Relaxed structures from a DFT study of these cases:
- an O vacancy with added S near the interface of amorphous HfO2 on amorphous In2O3
- an O vacancy near the interface of amorphous HfO2 on amorphous In2O3

They can include metastable forms and reference structures, such as a clean host or a free molecule. Learned potentials proposed many of the starting structures, and made any amorphous part.

A periodic cell (Hf40In52O157S, charge +3, net moment 1 μB), relaxed in r2SCAN:
250
Lattice="11 0 0 0 11 0 0 0 26.2338" pbc="T T T"
O 10.858 9.458 0.017
Hf 7.7 8.127 0.202
Hf 5.562 5.446 0.323
O 9.503 7.14 0.295
O 5.822 9.458 0.253
O 1.059 0.76 0.547
O 10.944 4.536 0.477
In 1.821 5.601 0.492
In 9.764 0.176 0.593
O 3.869 6.406 0.574
O 7.699 0.86 0.716
O 2.686 3.618 0.974
O 2.697 9.534 1.181
In 0.737 2.778 1.258
In 5.729 0.319 1.38
In 4.355 8.27 1.391
O 3.773 1.216 1.578
O 6.477 7.199 1.656
O 8.626 9.35 1.663
O 9.888 1.921 1.842
In 10.643 8.352 1.895
In 7.925 2.843 2.013
O 5.566 4.569 2.094
O 1.457 7.178 2.09
In 2.121 0.123 2.445
O 6.1 1.992 2.627
In 4.179 3.022 2.68
O 1.09 5.039 2.863
O 8.24 4.708 2.989
O 0.199 10.171 3.073
O 1.382 2.005 3.203
O 5.601 10.136 3.222
In 7.449 9.125 3.329
In 6.487 5.909 3.421
O 4.26 7.496 3.39
In 10.125 5.345 3.528
O 10.002 7.455 3.711
In 10.304 1.407 3.863
In 2.46 6.441 3.858
O 8.274 1.988 4.066
O 3.514 4.469 4.162
In 6.361 0.927 4.525
O 7.143 7.526 4.518
O 2.674 10.545 4.477
O 4.345 1.956 4.628
O 10.475 3.452 4.597
In 1.59 3.61 4.621
In 4.245 9.049 4.839
O 7.895 10.403 4.903
In 0.803 9.575 5.046
O 2.257 8.041 5.305
O 6.42 4.945 5.354
In 8.296 3.575 5.457
O 9.261 5.463 5.633
O 1.347 5.56 5.589
In 8.963 7.492 5.628
O 10.705 0.457 5.656
In 4.811 3.651 5.805
In 3.189 0.849 6.096
O 6.697 2.348 6.188
O 5.108 10.661 6.158
O 1.829 2.546 6.405
O 10.37 8.856 6.461
O 4.635 7.854 6.605
In 8.995 10.518 6.626
In 10.801 4.936 6.97
In 6.056 6.284 7.035
In 2.668 6.7 7.025
O 4.224 5.129 7.244
O 7.589 7.829 7.179
O 9.692 3.071 7.33
In 0.336 1.528 7.485
O 4.207 2.27 7.471
O 1.865 10.845 7.534
In 5.975 1.185 7.745
In 5.748 9.216 7.867
O 7.423 10.646 8.047
O 1.58 4.997 8.146
O 10.098 6.42 8.29
O 10.128 0.043 8.378
O 7.332 5.045 8.422
In 2.934 3.545 8.497
O 1.723 7.654 8.603
In 0.364 9.204 8.564
O 4.68 10.804 8.966
In 8.274 7.086 9.055
O 5.934 7.524 9.112
In 8.77 3.4 9.221
O 1.496 2.108 9.322
In 2.657 0.276 9.517
O 6.6 2.19 9.467
In 0.693 6.033 9.711
O 9.581 8.777 9.735
In 6.008 4.241 9.808
O 10.456 4.313 9.975
In 8.651 10.723 9.974
O 4.054 4.179 10.151
O 1.392 9.909 10.391
O 9.35 1.752 10.592
In 5.559 0.73 10.765
O 6.697 9.969 10.767
O 7.734 4.024 11.042
In 0.371 2.849 11.05
O 7.895 7.28 11.131
In 5.737 8.088 11.124
O 3.592 1.097 11.243
O 3.707 7.326 11.346
O 1.709 4.701 11.495
O 0.5 7.142 11.457
In 2.042 8.576 11.828
In 3.692 5.33 11.932
In 9.673 8.221 11.867
S 6.525 5.697 12.011
O 8.981 10.259 12.082
In 8.19 2.439 12.305
O 6.605 1.131 12.478
O 0.98 1.823 12.776
In 3.093 2.183 12.944
O 10.064 3.945 12.937
In 0.447 5.578 12.977
O 4.422 3.726 13.129
O 5.8 8.683 13.168
In 7.139 10.245 13.24
O 0.21 9.05 13.311
O 9.646 6.853 13.526
O 3.111 9.088 13.512
In 10.241 10.853 13.633
In 8.505 5.163 13.838
O 9.266 1.668 13.971
O 7.2 3.43 14.081
O 4.117 6.093 14.247
O 1.52 4.108 14.282
O 3.66 1.032 14.555
Hf 0.123 2.736 14.595
Hf 4.506 8.159 14.739
O 8.815 9.43 14.686
O 0.874 6.553 14.812
In 2.233 10.475 14.756
Hf 5.356 4.345 14.88
O 6.915 5.825 14.937
O 6.899 0.384 15.145
O 0.521 0.63 15.129
Hf 10.493 8.05 15.21
O 9.574 3.827 15.545
Hf 7.902 2.213 15.621
Hf 2.474 5.569 15.599
O 1.206 8.952 15.745
O 6.199 8.43 15.808
O 3.568 3.854 15.924
O 3.87 9.809 16.031
Hf 4.894 0.645 16.191
O 5.887 2.658 16.223
O 9.206 6.587 16.337
O 3.343 7.277 16.344
O 9.146 0.885 16.549
Hf 8.077 10.116 16.529
O 0.796 2.551 16.601
Hf 7.051 6.872 16.657
O 5.553 5.398 16.879
O 10.049 9.445 16.941
Hf 9.358 4.784 17.338
Hf 0.082 0.807 17.413
O 1.776 5.106 17.41
Hf 2.246 8.583 17.418
O 8.019 3.257 17.452
O 6.228 10.741 17.469
O 3.616 1.19 17.592
Hf 2.544 3.147 17.668
O 7.852 8.427 17.803
O 1.497 10.454 17.926
Hf 6.212 3.993 18.064
O 0.646 7.522 18.122
O 7.649 5.603 18.323
O 4.379 3.399 18.581
O 10.611 4.487 18.792
Hf 9.914 8.647 18.844
O 8.449 10.452 18.806
O 1.485 1.723 18.931
O 10.071 1.582 19.039
Hf 6.552 9.705 19.139
O 3.19 9.086 19.194
O 5.841 7.838 19.337
Hf 2.915 0.186 19.391
Hf 1.205 5.859 19.392
O 3.135 6.309 19.593
O 2.118 3.922 19.657
O 9.033 7.222 19.926
O 4.957 10.759 19.91
Hf 0.222 2.954 20.144
O 6.089 4.483 20.124
Hf 7.125 6.42 20.276
O 10.465 9.922 20.277
Hf 8.93 0.614 20.436
Hf 4.065 3.668 20.547
Hf 4.018 7.712 20.517
O 7.186 1.803 20.598
O 0.487 7.446 20.648
O 3.634 1.708 20.814
O 7.176 10.225 21.065
O 0.273 4.921 21.197
O 1.909 10.752 21.197
O 9.571 2.491 21.348
O 8.43 5.126 21.29
O 5.462 6.712 21.532
Hf 5.618 0.779 21.56
Hf 7.441 3.488 21.838
Hf 9.891 6.53 21.848
Hf 0.832 9.109 21.753
O 1.078 2.474 21.995
O 3.185 4.731 22.008
O 7.8 7.569 22.03
O 2.771 8.074 22.054
O 5.359 2.841 22.175
O 9.301 0.124 22.386
O 10.005 8.519 22.66
O 4.239 10.9 22.726
Hf 2.458 1.049 22.818
Hf 8.045 9.551 22.889
Hf 1.306 4.432 23.026
O 6.446 4.788 23.187
O 0.653 6.452 23.217
Hf 10.226 1.775 23.284
Hf 6.463 6.802 23.408
O 6.767 0.32 23.505
O 8.209 2.79 23.522
Hf 4.438 4.372 23.62
O 6.161 8.828 23.656
O 0.793 0.566 23.792
O 2.991 2.795 23.819
O 1.152 9.006 23.845
O 9.222 6.257 23.918
O 10.77 3.631 24.047
O 4.547 6.41 24.002
Hf 2.616 7.29 24.007
O 2.479 5.2 24.537
Hf 5.012 10.287 24.527
Hf 10.467 7.84 24.696
O 8.581 9.005 24.812
O 3.116 0.382 24.874
O 3.525 8.874 24.947
O 9.345 1.115 25.015
Hf 7.414 1.76 25.082
In 9.385 4.711 25.332
O 6.884 6.533 25.435
O 4.974 3.85 25.512
O 5.469 1.106 25.569
O 1.274 7.337 25.637
Hf 1.78 10.03 25.575
In 3.557 2.198 25.857
O 7.81 3.587 26.184

A periodic cell (Hf40In52O157S, charge +4), relaxed in r2SCAN:
250
Lattice="11 0 0 0 11 0 0 0 26.2338" pbc="T T T"
O 10.922 9.515 0.012
Hf 5.405 5.468 0.109
Hf 7.763 8.225 0.24
O 9.542 7.23 0.322
O 5.843 9.526 0.27
O 10.925 4.582 0.424
O 1.111 0.882 0.529
In 9.828 0.226 0.634
O 3.799 6.493 0.558
In 1.73 5.705 0.66
O 7.714 0.898 0.759
O 2.715 3.704 0.963
O 2.775 9.707 1.127
In 4.321 8.34 1.341
In 5.714 0.394 1.391
In 0.757 2.908 1.366
O 3.787 1.319 1.586
O 8.697 9.452 1.711
O 6.602 7.549 1.85
O 9.931 1.974 1.873
In 7.945 2.823 1.948
O 5.591 4.692 1.926
In 10.702 8.41 1.904
O 1.424 7.276 2.119
In 2.119 0.207 2.414
In 4.202 3.157 2.62
O 6.082 2.099 2.66
O 1.03 4.756 2.859
O 8.316 4.66 2.994
O 0.202 10.263 3.083
In 6.618 5.953 3.221
O 1.365 1.983 3.297
O 4.211 7.565 3.335
In 7.406 9.147 3.33
O 5.577 10.258 3.301
In 10.193 5.397 3.508
O 10.007 7.507 3.738
In 2.374 6.495 3.766
In 10.307 1.427 3.904
O 8.273 1.954 4.025
O 3.498 4.586 4.099
O 2.648 10.638 4.506
In 6.338 1.013 4.558
In 1.615 3.616 4.629
O 7.161 7.507 4.567
O 4.266 2.097 4.673
In 4.15 9.158 4.681
O 10.471 3.444 4.831
In 0.776 9.624 5.021
O 7.815 10.403 4.973
O 6.405 5.024 5.14
In 8.236 3.661 5.247
O 2.223 8.088 5.282
O 9.192 5.518 5.545
O 1.328 5.601 5.531
O 10.675 0.481 5.717
In 4.777 3.856 5.707
In 9.095 7.55 5.669
In 3.167 0.925 6.11
O 6.694 2.531 6.144
O 5.121 0.044 6.311
In 6.117 6.787 6.354
O 1.884 2.609 6.535
O 4.66 8.284 6.5
O 10.43 8.941 6.514
In 8.934 10.514 6.683
In 10.708 4.879 6.833
O 4.434 5.589 7.045
In 2.564 6.776 6.984
O 7.652 8.071 7.115
In 0.25 1.572 7.502
O 9.711 3.106 7.523
O 4.403 2.915 7.652
O 1.911 10.997 7.659
In 5.994 1.47 7.779
In 5.677 9.531 7.87
O 1.421 5.054 8.087
O 9.93 6.407 8.141
O 7.398 10.873 8.146
O 10.093 0.09 8.443
O 7.355 5.208 8.526
In 2.599 3.494 8.559
O 1.617 7.695 8.57
In 0.382 9.335 8.59
In 5.466 4.561 8.785
In 8.14 7.193 9.009
O 4.695 0.184 9.086
O 5.978 7.862 9.069
In 8.604 3.585 9.262
O 1.288 2.128 9.442
O 6.595 2.641 9.442
In 0.445 6.11 9.589
In 2.646 0.409 9.691
O 9.521 8.814 9.678
O 3.76 4.671 9.831
In 8.615 10.885 10.015
O 10.132 4.556 10.319
O 1.389 9.981 10.453
O 9.14 1.978 10.701
In 5.605 1.201 10.863
In 5.699 8.36 11.03
O 6.603 10.277 10.968
O 3.714 7.609 11.114
In 0.182 2.873 11.154
O 7.751 7.3 11.171
O 3.583 1.487 11.304
O 0.519 7.133 11.406
O 1.582 4.627 11.535
In 3.4 5.651 11.701
In 9.708 8.28 11.733
S 5.473 4.052 11.877
In 2.035 8.631 11.895
O 9.051 10.291 12.019
O 6.972 4.534 12.105
O 6.734 1.385 12.563
In 8.29 2.751 12.64
O 0.854 1.522 12.749
In 0.116 5.519 12.855
O 10.181 3.684 12.992
In 2.929 2.215 13.147
In 7.427 6.553 13.101
O 6.101 8.418 13.117
In 7.205 10.377 13.185
O 4.78 3.552 13.262
O 0.3 8.984 13.261
O 9.459 6.89 13.369
O 3.332 9.103 13.485
In 10.411 10.855 13.493
O 3.584 6.193 13.802
O 9.287 1.517 14.093
O 1.729 3.736 14.161
O 7.359 3.467 14.51
O 3.718 0.949 14.598
Hf 0.163 2.554 14.648
O 8.911 9.366 14.598
O 6.196 6.058 14.666
Hf 4.595 7.949 14.683
O 0.642 6.208 14.777
In 2.317 10.336 14.82
O 6.946 0.249 15.142
Hf 10.482 7.95 15.14
O 0.579 0.454 15.179
Hf 5.549 4.086 15.169
Hf 2.428 5.414 15.41
O 6.353 8.402 15.725
O 1.297 8.685 15.678
Hf 8.052 2.035 15.793
O 9.78 3.48 15.779
O 3.66 3.781 15.875
O 3.931 9.612 16.08
Hf 4.975 0.487 16.235
O 9.012 6.38 16.155
O 3.498 7.03 16.232
O 5.996 2.421 16.443
Hf 8.111 9.876 16.484
O 9.253 0.61 16.639
O 1.027 2.379 16.585
Hf 7.087 6.767 16.637
O 5.829 5.126 16.911
O 9.989 8.973 16.889
Hf 9.411 4.673 17.322
O 1.863 4.996 17.327
Hf 0.212 0.738 17.442
Hf 2.401 8.414 17.363
O 6.338 10.639 17.491
O 3.684 1.056 17.613
O 8.174 3.088 17.622
Hf 2.647 3.069 17.669
O 7.713 8.26 17.819
O 1.518 10.267 17.88
O 0.79 7.386 18.101
Hf 6.408 3.797 18.265
O 7.73 5.503 18.393
O 4.484 3.329 18.584
O 10.695 4.42 18.758
O 8.586 10.22 18.833
Hf 10.104 8.539 18.93
O 10.141 1.505 19.037
O 1.56 1.601 18.951
O 3.237 8.948 19.19
Hf 6.631 9.595 19.159
Hf 2.977 0.056 19.394
Hf 1.289 5.768 19.356
O 5.852 7.768 19.453
O 2.18 3.824 19.621
O 3.227 6.194 19.59
O 9.088 7.187 19.936
O 5.007 10.662 19.901
Hf 0.274 2.882 20.137
O 6.141 4.435 20.213
Hf 7.173 6.378 20.316
O 10.597 9.9 20.303
Hf 8.986 0.536 20.409
O 7.224 1.779 20.516
Hf 4.101 3.588 20.538
O 0.521 7.421 20.594
Hf 4.064 7.591 20.581
O 3.693 1.625 20.799
O 7.234 10.209 21.058
O 0.349 4.882 21.165
O 2.008 10.656 21.216
O 9.607 2.442 21.328
O 8.486 5.086 21.328
Hf 5.668 0.72 21.533
O 5.514 6.625 21.647
Hf 7.505 3.429 21.839
Hf 0.907 9.044 21.78
Hf 9.943 6.491 21.858
O 1.119 2.406 21.974
O 3.236 4.692 21.962
O 7.843 7.554 22.016
O 2.804 7.954 22.11
O 5.41 2.785 22.169
O 9.347 0.086 22.361
O 10.051 8.486 22.659
O 4.302 10.846 22.708
Hf 2.522 1.007 22.799
Hf 8.085 9.524 22.896
Hf 1.354 4.399 23.015
O 6.538 4.717 23.244
O 0.606 6.395 23.237
Hf 10.269 1.718 23.28
O 6.811 0.273 23.489
O 8.268 2.716 23.508
Hf 6.636 6.729 23.484
Hf 4.489 4.332 23.558
O 6.233 8.76 23.709
O 0.854 0.514 23.796
O 3 2.785 23.778
O 9.119 6.274 23.929
O 1.206 8.963 23.859
O 10.796 3.594 23.999
Hf 2.677 7.255 24.092
O 4.705 6.311 24.194
O 2.547 5.191 24.463
Hf 5.073 10.269 24.53
Hf 10.491 7.846 24.715
O 3.18 0.393 24.826
O 8.644 9.046 24.817
O 9.377 1.058 25.014
O 3.572 8.867 24.977
Hf 7.447 1.721 25.076
In 9.402 4.657 25.258
O 4.967 3.769 25.451
Hf 1.804 10.094 25.54
O 5.501 1.095 25.558
O 6.917 6.572 25.59
O 1.277 7.302 25.622
In 3.505 2.207 25.845
O 7.86 3.533 26.126

A periodic cell (Hf40In52O157S, charge +3, net moment 1 μB), relaxed in r2SCAN:
250
Lattice="11 0 0 0 11 0 0 0 26.2338" pbc="T T T"
O 10.906 9.498 0.016
Hf 5.372 5.465 0.14
O 9.53 7.197 0.311
Hf 7.749 8.198 0.255
O 5.827 9.494 0.269
O 1.104 0.86 0.532
O 10.925 4.581 0.49
In 9.807 0.209 0.62
O 3.784 6.514 0.583
O 7.714 0.877 0.749
In 1.72 5.734 0.748
O 2.719 3.708 0.973
O 2.79 9.723 1.111
In 0.775 2.875 1.343
In 5.721 0.375 1.388
In 4.312 8.345 1.418
O 3.795 1.318 1.594
O 8.689 9.422 1.716
O 9.929 1.956 1.857
O 6.596 7.515 1.881
In 10.7 8.415 1.924
In 7.958 2.829 1.969
O 5.555 4.694 1.959
O 1.468 7.363 2.159
In 2.14 0.196 2.434
O 6.107 2.084 2.634
In 4.208 3.135 2.669
O 8.331 4.713 2.87
O 1.104 4.858 2.9
O 0.215 10.266 3.116
O 1.389 2.007 3.271
In 6.633 5.9 3.273
In 7.386 9.079 3.335
O 5.598 10.234 3.28
O 4.206 7.601 3.407
In 10.181 5.34 3.504
O 9.96 7.454 3.693
In 2.375 6.533 3.831
In 10.319 1.412 3.877
O 8.284 1.984 4.064
O 3.543 4.557 4.199
In 6.374 0.981 4.531
O 2.679 10.652 4.52
In 1.613 3.643 4.644
O 7.133 7.456 4.627
O 4.347 2.035 4.653
O 10.47 3.454 4.7
In 4.208 9.162 4.815
O 7.857 10.364 4.939
In 0.835 9.675 5.073
O 6.491 4.915 5.192
O 2.26 8.121 5.364
In 8.361 3.567 5.468
O 9.26 5.512 5.629
O 1.378 5.622 5.609
In 9.1 7.555 5.615
O 10.649 0.489 5.709
In 4.845 3.758 5.781
In 3.199 0.95 6.143
O 6.716 2.418 6.197
O 5.103 10.806 6.235
O 1.784 2.595 6.494
In 6.26 6.593 6.503
O 10.453 8.917 6.499
O 4.685 8.024 6.578
In 8.942 10.484 6.673
In 10.79 4.99 6.971
In 2.715 6.775 7.034
O 7.711 8.077 7.145
O 4.539 5.368 7.258
O 9.65 3.154 7.399
In 0.237 1.565 7.496
O 4.21 2.487 7.475
O 1.885 10.915 7.621
In 5.974 1.381 7.804
In 5.718 9.413 7.857
O 1.611 5.055 8.129
O 7.403 10.826 8.136
O 7.425 5.292 8.35
O 10.122 6.53 8.284
O 10.108 0.065 8.421
In 2.715 3.427 8.559
O 1.782 7.694 8.649
In 0.412 9.249 8.553
In 8.261 7.235 9.045
O 4.704 0.05 9.052
In 5.588 4.77 9.114
O 6.055 7.794 9.136
In 8.585 3.572 9.242
O 1.333 2.072 9.397
O 6.512 2.679 9.407
In 2.641 0.32 9.637
In 0.679 6.045 9.704
O 9.579 8.86 9.71
O 10.328 4.415 10.013
In 8.624 10.884 10.001
O 3.898 4.258 10.067
O 1.429 9.877 10.482
O 9.159 1.935 10.635
In 5.543 1.202 10.814
O 6.607 10.299 10.946
In 0.223 2.875 11.085
In 5.754 8.33 11.092
O 3.547 1.282 11.302
O 7.785 4.47 11.275
O 3.892 7.26 11.29
O 7.847 7.495 11.304
O 1.594 4.672 11.51
S 6.508 5.362 11.542
O 0.602 7.133 11.475
In 9.872 8.339 11.75
In 2.21 8.476 11.808
In 3.574 5.253 11.956
O 9.047 10.315 12.044
O 6.681 1.494 12.475
In 8.277 2.812 12.561
O 0.909 1.591 12.7
O 10.203 3.681 12.901
In 0.206 5.481 12.961
In 2.985 2.226 13.111
O 4.474 3.668 13.088
In 7.165 10.541 13.118
O 6.01 8.659 13.195
In 10.539 0.017 13.282
O 0.278 9.082 13.323
O 9.631 6.909 13.378
In 7.618 7.265 13.512
O 3.262 8.978 13.511
O 9.242 1.537 14.006
O 3.83 6.039 14.055
O 1.613 3.848 14.193
O 7.217 3.537 14.324
O 3.663 0.915 14.565
Hf 0.115 2.598 14.64
O 8.634 9.044 14.6
O 6.341 6.209 14.707
O 0.699 6.304 14.832
Hf 4.563 7.978 14.805
In 2.269 10.322 14.773
Hf 5.392 4.263 14.854
O 6.899 0.283 15.092
O 0.539 0.497 15.113
Hf 10.501 8 15.138
Hf 2.417 5.428 15.527
Hf 7.945 2.126 15.677
O 9.684 3.554 15.687
O 1.274 8.745 15.713
O 3.597 3.78 15.897
O 6.255 8.444 15.877
O 3.877 9.651 16.068
Hf 4.914 0.553 16.212
O 9.014 6.416 16.201
O 5.907 2.484 16.299
O 3.414 7.09 16.333
Hf 8.037 9.931 16.443
O 9.148 0.695 16.549
O 0.903 2.396 16.598
Hf 7.056 6.777 16.685
O 5.712 5.186 16.794
O 9.993 9.194 16.831
Hf 9.36 4.676 17.308
Hf 0.101 0.715 17.405
O 1.785 4.998 17.382
Hf 2.301 8.447 17.424
O 8.068 3.126 17.528
O 6.278 10.673 17.462
O 3.622 1.073 17.602
Hf 2.573 3.056 17.668
O 7.814 8.304 17.833
O 1.473 10.31 17.897
Hf 6.269 3.847 18.102
O 0.666 7.419 18.119
O 7.649 5.513 18.348
O 4.407 3.311 18.569
O 10.621 4.412 18.769
Hf 9.926 8.564 18.84
O 8.502 10.311 18.799
O 1.5 1.611 18.943
O 10.084 1.502 19.017
Hf 6.575 9.621 19.135
O 3.184 8.981 19.221
Hf 2.916 0.08 19.397
Hf 1.214 5.773 19.387
O 5.831 7.762 19.386
O 2.132 3.831 19.635
O 3.149 6.238 19.571
O 9.05 7.155 19.923
O 4.969 10.677 19.889
Hf 0.233 2.875 20.131
O 6.092 4.415 20.139
Hf 7.125 6.352 20.305
O 10.501 9.841 20.264
Hf 8.946 0.534 20.413
Hf 4.076 3.576 20.532
O 7.196 1.736 20.555
Hf 4.029 7.602 20.569
O 0.506 7.364 20.659
O 3.642 1.618 20.808
O 7.194 10.167 21.048
O 0.295 4.854 21.18
O 1.928 10.664 21.211
O 9.578 2.424 21.321
O 8.442 5.065 21.303
Hf 5.631 0.701 21.543
O 5.484 6.635 21.618
Hf 7.459 3.411 21.82
Hf 0.85 9.027 21.762
O 3.206 4.681 21.95
Hf 9.896 6.475 21.858
O 1.076 2.398 21.986
O 7.817 7.525 22.016
O 2.776 7.95 22.105
O 5.373 2.773 22.155
O 9.325 0.065 22.362
O 10.014 8.469 22.661
O 4.258 10.822 22.707
Hf 2.487 0.999 22.805
Hf 8.053 9.506 22.891
Hf 1.317 4.384 23.024
O 6.492 4.713 23.208
Hf 10.239 1.712 23.275
O 0.553 6.364 23.267
O 6.775 0.252 23.478
O 8.227 2.691 23.483
Hf 6.614 6.713 23.493
Hf 4.448 4.334 23.56
O 6.201 8.744 23.696
O 0.826 0.508 23.811
O 2.973 2.775 23.784
O 9.071 6.252 23.934
O 1.169 8.944 23.855
O 10.767 3.58 24.032
Hf 2.647 7.247 24.09
O 4.679 6.313 24.191
O 2.538 5.182 24.441
Hf 5.048 10.249 24.532
Hf 10.47 7.826 24.717
O 3.163 0.394 24.83
O 8.609 9.019 24.82
O 9.354 1.043 25.002
O 3.538 8.866 24.953
Hf 7.431 1.721 25.078
In 9.406 4.681 25.311
O 4.96 3.771 25.451
Hf 1.79 10.088 25.537
O 5.491 1.08 25.557
O 6.884 6.554 25.602
O 1.259 7.276 25.634
In 3.512 2.202 25.856
O 7.866 3.514 26.123

A periodic cell (Hf40In52O157S, charge +1, net moment 1 μB), relaxed in r2SCAN:
250
Lattice="11 0 0 0 11 0 0 0 26.2338" pbc="T T T"
O 10.905 9.496 0.01
Hf 5.385 5.48 0.155
O 5.838 9.497 0.247
O 9.53 7.186 0.289
Hf 7.749 8.2 0.256
O 1.103 0.858 0.53
O 10.95 4.578 0.451
In 9.818 0.216 0.622
O 3.792 6.534 0.563
O 7.723 0.874 0.74
In 1.728 5.739 0.751
O 2.726 3.711 0.971
O 2.799 9.717 1.104
In 5.729 0.375 1.385
In 0.779 2.89 1.366
In 4.336 8.352 1.442
O 3.795 1.313 1.584
O 8.69 9.413 1.706
O 9.928 1.964 1.852
O 6.581 7.5 1.859
In 10.705 8.412 1.932
In 7.958 2.845 1.977
O 5.548 4.7 1.965
O 1.472 7.353 2.164
In 2.143 0.19 2.435
O 6.106 2.084 2.614
In 4.206 3.13 2.674
O 8.339 4.759 2.784
O 1.086 4.833 2.877
O 0.218 10.256 3.099
O 5.604 10.214 3.242
O 1.387 1.998 3.269
In 6.636 5.899 3.29
In 7.4 9.074 3.344
O 4.211 7.586 3.407
In 10.171 5.328 3.522
O 9.94 7.446 3.674
In 2.374 6.525 3.844
In 10.3 1.407 3.877
O 8.27 2.014 4.054
O 3.533 4.553 4.194
In 6.37 0.975 4.53
O 2.692 10.638 4.495
O 4.349 2.032 4.633
In 1.603 3.636 4.647
O 7.134 7.456 4.632
O 10.46 3.439 4.691
In 4.219 9.141 4.828
O 7.876 10.387 4.913
In 0.848 9.685 5.08
O 6.504 4.901 5.193
O 2.268 8.113 5.366
In 8.362 3.546 5.525
O 9.262 5.502 5.618
O 1.352 5.615 5.589
In 9.112 7.545 5.617
O 10.643 0.478 5.693
In 4.846 3.75 5.782
In 3.207 0.931 6.133
O 6.704 2.397 6.198
O 5.107 10.78 6.2
O 1.776 2.574 6.483
O 10.47 8.904 6.486
In 6.286 6.568 6.555
O 4.701 7.997 6.577
In 8.933 10.448 6.681
In 10.783 4.986 6.988
In 2.731 6.751 7.038
O 7.744 8.092 7.148
O 4.532 5.344 7.254
O 9.625 3.159 7.4
In 0.218 1.565 7.488
O 4.203 2.456 7.451
O 1.882 10.886 7.591
In 5.979 1.376 7.822
In 5.712 9.399 7.865
O 1.612 5.036 8.113
O 7.396 10.811 8.142
O 7.404 5.287 8.321
O 10.135 6.521 8.291
O 10.101 0.079 8.393
In 2.69 3.383 8.535
In 0.44 9.235 8.536
O 1.801 7.663 8.655
O 4.705 0.028 9.031
In 5.567 4.744 9.121
In 8.292 7.237 9.059
O 6.047 7.744 9.098
In 8.567 3.596 9.278
O 1.322 2.031 9.407
O 6.497 2.659 9.43
In 2.645 0.287 9.616
In 0.699 6.022 9.715
O 9.644 8.894 9.67
O 3.856 4.196 10.04
O 10.365 4.379 9.984
In 8.645 10.88 9.992
O 1.471 9.827 10.466
O 9.152 1.936 10.63
In 5.553 1.126 10.83
O 6.593 10.225 10.954
In 0.202 2.839 11.109
In 5.78 8.228 11.068
O 7.989 7.569 11.206
O 3.55 1.186 11.312
O 7.793 4.485 11.282
O 3.885 7.185 11.315
O 1.583 4.644 11.54
S 6.336 5.245 11.544
O 0.589 7.114 11.494
In 9.906 8.392 11.736
In 2.233 8.438 11.804
In 3.589 5.153 11.947
O 9.073 10.351 12.024
O 6.692 1.405 12.498
In 8.23 2.8 12.521
O 0.858 1.577 12.778
O 10.166 3.702 12.903
In 0.187 5.494 12.974
In 2.927 2.119 13.082
In 7.185 10.43 13.132
O 4.354 3.568 13.175
In 7.548 6.831 13.156
O 6.1 8.515 13.178
O 0.353 9.093 13.332
O 9.576 6.969 13.425
O 3.317 8.93 13.517
In 10.367 10.923 13.524
O 9.208 1.595 14.038
O 3.898 5.981 14.102
O 7.177 3.553 14.304
O 1.538 3.92 14.253
O 3.624 0.871 14.581
Hf 0.092 2.62 14.64
O 8.838 9.395 14.606
O 6.388 6.195 14.716
In 2.248 10.27 14.729
Hf 5.337 4.27 14.843
O 0.718 6.38 14.806
Hf 4.626 7.95 14.786
O 6.872 0.307 15.11
O 0.546 0.503 15.19
Hf 10.473 8.031 15.154
Hf 2.397 5.452 15.529
Hf 7.911 2.163 15.663
O 9.66 3.605 15.685
O 1.252 8.763 15.749
O 3.564 3.796 15.938
O 6.312 8.482 15.851
O 3.881 9.644 16.081
Hf 4.899 0.546 16.202
O 9.075 6.472 16.23
O 5.876 2.515 16.302
O 3.42 7.108 16.324
Hf 8.055 9.998 16.468
O 9.14 0.757 16.577
O 0.871 2.434 16.627
Hf 7.095 6.807 16.642
O 5.697 5.242 16.788
O 10.004 9.231 16.883
Hf 9.364 4.697 17.314
Hf 0.108 0.725 17.408
O 1.762 5.03 17.391
Hf 2.333 8.473 17.415
O 8.048 3.164 17.523
O 6.263 10.695 17.481
O 3.619 1.09 17.609
Hf 2.56 3.076 17.664
O 7.814 8.328 17.84
O 1.486 10.325 17.924
Hf 6.245 3.887 18.073
O 0.687 7.447 18.14
O 7.646 5.547 18.331
O 4.397 3.332 18.574
O 10.612 4.429 18.787
O 8.498 10.338 18.809
Hf 9.944 8.577 18.853
O 10.082 1.522 19.03
O 1.497 1.623 18.958
Hf 6.577 9.638 19.136
O 3.199 8.991 19.232
Hf 2.92 0.098 19.393
Hf 1.215 5.793 19.384
O 5.83 7.786 19.404
O 2.127 3.849 19.638
O 3.156 6.241 19.586
O 9.063 7.153 19.921
O 4.97 10.699 19.898
Hf 0.233 2.891 20.132
O 6.096 4.433 20.128
Hf 7.131 6.366 20.285
O 10.501 9.861 20.278
Hf 8.947 0.554 20.418
Hf 4.075 3.597 20.531
O 7.199 1.75 20.567
Hf 4.033 7.612 20.576
O 0.51 7.385 20.669
O 3.64 1.64 20.814
O 7.192 10.185 21.054
O 0.295 4.876 21.188
O 1.934 10.678 21.217
O 9.578 2.446 21.328
O 8.438 5.082 21.305
Hf 5.631 0.718 21.544
O 5.491 6.632 21.613
Hf 7.458 3.428 21.821
Hf 0.854 9.045 21.77
Hf 9.896 6.49 21.858
O 1.078 2.416 21.989
O 3.202 4.694 21.955
O 7.818 7.546 22.005
O 2.781 7.963 22.11
O 5.373 2.794 22.153
O 9.324 0.081 22.367
O 10.016 8.484 22.665
O 4.26 10.841 22.709
Hf 2.488 1.014 22.807
Hf 8.053 9.52 22.89
Hf 1.314 4.4 23.027
O 6.494 4.722 23.215
Hf 10.239 1.73 23.277
O 0.554 6.381 23.274
O 6.778 0.261 23.483
O 8.22 2.693 23.478
Hf 6.617 6.725 23.48
Hf 4.449 4.351 23.565
O 6.196 8.755 23.678
O 0.825 0.524 23.805
O 2.978 2.787 23.788
O 9.068 6.264 23.919
O 1.171 8.96 23.858
O 10.753 3.603 24.019
Hf 2.652 7.259 24.095
O 4.678 6.332 24.172
O 2.539 5.193 24.444
Hf 5.052 10.258 24.533
Hf 10.473 7.838 24.717
O 3.162 0.404 24.831
O 8.603 9.025 24.817
O 3.543 8.881 24.94
O 9.363 1.057 25.003
Hf 7.437 1.729 25.084
In 9.402 4.71 25.322
O 4.96 3.793 25.455
Hf 1.796 10.093 25.548
O 5.493 1.094 25.554
O 6.889 6.559 25.584
O 1.265 7.29 25.636
In 3.518 2.212 25.86
O 7.866 3.522 26.116
